First-principles data

bare Ru(0001), C atom (bonded to 3 H and C; one of 3 alike) of intact adsorbed tBuCOOH, coverage 0.99 per nm² | r2SCAN ΔSCF on r2SCAN+rVV10 geometries (remark: not checked against measurements) | initial-state part of the C 1s shift (relative to C bonded to 3 H and C in gaseous tBuCOOH, after adding the adsorbate-free surface's work function): 0.92 eV